Simulation summary

Within r2SCAN+rVV10 + spin-orbit coupling, free-standing hexagonal BN monolayer with one B atom replaced by Zr (remark: the electrons may not be bound; the conduction band edge is a weakly bound state; such values missed their lab check) is found to have a (−1/0) CTL below the CBM of 0.37 eV.
Within GGA-PBEsol, polar orthorhombic (Pca21) HfO2 with Mg on 6.25% of the cation sites and Nb on 12.5% of the cation sites (stress-free, one Hf26Nb4Mg2O64 SQS, homogeneous ferroelectric reversal along the tetragonal-mediated path) (remark: not checked against measurements; the tetragonal structure is distorted) is found to have a polarization reversal barrier of 60.0 meV per formula unit, an energy of the switched state relative to the initial state, with the dopant sites unchanged of -7.9 meV per formula unit and a P_s = ΔP/2 along the c axis of 53.7 μC/cm2.
the manganese-containing Σ = 3 (112)[1-10] symmetrical tilt boundary in face-centred cubic Rh (substitutional at Rh site, 5.65 solute atoms/nm²) was studied in r2SCAN + Landauer transport (remark: this method missed its lab check on pure metals' clean boundaries; the solute hardly binds there; the solute's site lies off the boundary plane; what a magnetic solute adds depends strongly on the functional; may not be converged), where its solute-induced increase in specific grain boundary resistance equals 0.222 fΩ m², its resistance–area product (RA) equals 0.589 fΩ m², its average reflection probability R equals 57.7 % and its Landauer conductance per unit area equals 0.9789 ×10¹⁵ S/m².
Within rev-vdW-DF2, an ordered monolayer of the carboxylic acid C8H8O2 (R-COOH → RCOO* + ½ H2, R = benzyl) on unmodified gold (111) (remark: not checked against measurements; without the herringbone reconstruction; a small difference, which magnifies errors) is found to have a reaction energy per additional molecule as coverage goes from 3.43 to 3.92 nm⁻² (negative if favourable) of 0.2 eV and a reaction energy per additional molecule as coverage goes from 3.92 to 4.58 nm⁻² (negative if favourable) of 0.4 eV.
Within PBE0-D4//rev-vdW-DF2, the solid phase of Au(PCl3)Cl (crystal of discrete molecules packed in P21/c, 4 f.u. in the primitive cell) (remark: the same calculation in rev-vdW-DF2 missed its lab check on differences between like compounds; melting and decomposition are ignored) is found to have a vapour pressure at 25 °C expressed as log₁₀(p/Pa) of -2.7, a vapour pressure at 75 °C expressed as log₁₀(p/Pa) of -0.3, a vapour pressure at 125 °C expressed as log₁₀(p/Pa) of 1.6, a vapour pressure at 175 °C expressed as log₁₀(p/Pa) of 3.0 and a sublimation temperature at 1 Torr vapor pressure of 416 K.
Within PBEsol on HSE06 geometries, Ir substituting for In in c-indium oxide (charge +3, spin 3/2, on the In site with 6 O at a mean 2.18 Å, about S6 symmetry, nucleus: In with 6 O at 2.12 to 2.29 Å, 6.11 Å from the atom with the most spin, mean of 6 alike) is found to have a quadrupolar coupling constant C_Q of ¹¹⁵In of 176 MHz and a Voronoi spin population of the atom of 0.001 electrons.
Within BEEF-vdW on rev-vdW-DF2 geometries, an ordered monolayer of the carboxylic acid C3H6O2 (R-COOH → RCOO* + H*, R = ethyl, H* on a surface anion) on uncoated wurtzite-phase ZnO (10-10) (3.98 molecules/nm², 2 per cell) (remark: not checked against measurements) is found to have a ΔE_rxn per molecule (vs uncoated surface + gas, negative if favourable) of -2.02 eV.
Within r2SCAN meta-GGA, V_Si near the interface of a pseudomorphic Si0.5Ge0.5 epilayer on Si(001) (Si side of interface 1, 2.0 Å in, site bound to 4 Si) (remark: one site in one model; one charge is only metastable; a nearby site is lower; a lower state of another sort isn't counted; the same calculation in HSE06 missed its lab check) is found to have a +2/+1 CTL relative to the Si0.5Ge0.5 VBM of -0.45 eV, a +2/0 CTL relative to the Si0.5Ge0.5 VBM of -0.44 eV and a +1/0 CTL relative to the Si0.5Ge0.5 VBM of -0.44 eV.
Interstitial Al in rhombohedral Bi2Se3 (space group R-3m) was studied in r2SCAN+rVV10 with HSE06 band edges (remark: a further charge may be stable; a lower state may be missing; this method missed its lab check), where its highest stable charge state equals 3 e and its lowest stable net charge equals 0.00 e.
The V_Si–S complex in zirconium disilicide (space group Cmcm) (energetically preferred Si site, 8 Si and 4 Zr around S, vacancy creation energy counted, S supplied by S2 gas, removed Si transferred to its elemental reservoir) was studied in RPBE on rescaled r2SCAN geometries (remark: not checked against measurements), where its E_sol (no ZPE) equals 0.15 eV and its energy of dissolution (r2SCAN ZPVE included) equals 0.17 eV.
Within LAK on r2SCAN geometries, a Ga atom (bonded to 5 O at 1.89 to 2.00 Å) in amorphous Ga2O3 (quenched structure 8, no defects) (remark: such values missed their lab check; a learned potential made the glass) is found to have a ⁷¹Ga C_Q of -16.4 MHz.
PtCoO2 (space group R-3m) (delafossite structure, in tension along [10-10], other stresses relaxed) was studied in r2SCAN meta-GGA, where its lateral strain in the [-12-10] direction at 15% elongation equals -3.1 %, its lateral strain in the [-12-10] direction at 17.5% elongation equals -3.4 %, its lateral strain in the [-12-10] direction at 20% elongation equals -3.6 %, its lateral strain in the [-12-10] direction at 22.5% elongation equals -3.8 % and its lateral strain in the [-12-10] direction at 25% elongation equals -3.9 %.
Within r2SCAN meta-GGA, an O atom (bonded to 1 In and 2 Zn; 3.78 Å from the defect) at interstitial H (charge +1; as a hydroxyl; nearest metals Zn at 2.4 Å, Zn at 2.5 Å, Zn at 2.5 Å, Zn at 2.6 Å and Zn at 2.6 Å) in amorphous In-Zn-O with In:Zn = 1:5 (remark: such values missed their lab check; a learned potential made the glass; includes a lasting rearrangement of the glass) is found to have a NQCC C_Q for ¹⁷O of 3.46 MHz and an EFG tensor asymmetry of 0.52.
Within LC-ωPBE-D3(BJ)/SMD//B3LYP-D4, the aqueous cleavage of the Si-O bond of SiF-O at a corner of the prism Si6O9, on the edge between its two triangles, whose other corners bear H (a cluster model of SiO2) by water (microsolvated by 3 additional waters, in pure water, associative channel) (remark: this method missed its lab check) is found to have a Gibbs free energy of the reactant complex relative to the separated reactants at 25 °C of 20.8 kJ mol⁻¹, an activation free energy from the separated reactants to the first transition state (Si–O bond formation) at 25 °C of 40.8 kJ mol⁻¹, a ΔG(INT1, adduct) at 25 °C relative to separated reactants of 30.9 kJ mol⁻¹, a ΔG(separated reactants → TS2) at 25 °C (H transfer) of 43.9 kJ mol⁻¹, a ΔG of the second intermediate vs. separated reactants (adduct, 25 °C) of 38.2 kJ mol⁻¹ and a free energy at 25 °C of the third activated complex (2 hydrogen transfers) with the separated reactants taken as zero of 56.9 kJ mol⁻¹.
A pair made of N substituting for O and Sr substituting for Zr in monoclinic zirconia (space group P21/c) (charge +3, on the O site with 3 Zr at 2.05 to 2.16 Å, atom: Sr with 9 O at 2.20 to 3.12 Å and 1 N at 2.72 Å, part of the defect) was studied in PBEsol ΔSCF on r2SCAN geometries (remark: such values missed their lab check, which had only other elements), where its Sr 3d core-level binding energy shift relative to substitutional Sr on the Zr site in charge state -2 equals 2.72 eV.
germanium and titanium co-doped ZrO2, monoclinic P21/c polymorph, 6.25% and 6.25% of cation sites respectively (fully relaxed Zr28Ge2Ti2O64 supercell, one special quasi-random structure) was studied in r2SCAN meta-GGA (remark: not checked against measurements; the polar phase is strongly distorted), where its total energy relative to the ferroelectric orthorhombic phase (Pca21) equals -33.1 meV per formula unit.